a free-standing (110) film of 3 cation layers cut from monoclinic (P21/c) HfO2, bare | r2SCAN on r2SCAN+rVV10 geometries (remark: not checked against measurements; it may have no barrier to the lower form; only metastable) | surface energy (mean of both faces): 2.0 J/m² | energy relative to the bulk monoclinic (P21/c) phase: 1571.2 meV per cation | magnitude of the difference between its faces' vacuum levels: 0.11 eV
unsupported (101) nanosheet comprising 4 cationic layers of t-ZrO2 (P42/nmc), Miller indices referred to a 3.6 × 3.6 × 5.2 Å cell, clean surface | HSE06 on r2SCAN+rVV10 geometries (remark: not checked against measurements) | surface energy (mean of both faces): 1.2 J/m² | energy relative to the bulk monoclinic (P21/c) phase: 505.1 meV per cation | energy of the crystal that it was cut from relative to the bulk monoclinic (P21/c) phase: 95.3 meV per cation | magnitude of the difference between its faces' vacuum levels: 0.00 eV
free-standing Hf0.5Zr0.5O2 slab (parent phase: monoclinic P21/c, orientation: (001), cation layers: 6), alternating Hf/Zr layers, coverage of 2 NH3 per 27 Å² surface cell on each side | r2SCAN on r2SCAN+rVV10 geometries (remark: not checked against measurements) | surface energy (mean of both faces, relative to the crystal and free NH3 at 0 K): 0.4 J/m² | energy relative to the bulk monoclinic (P21/c) phase and free NH3 at 0 K: 118.0 meV per cation | energy of the crystal that it was cut from relative to the bulk monoclinic (P21/c) phase: 0.3 meV per cation | energy change from the bare film (per NH3 taken up, negative if favorable): -1.033 eV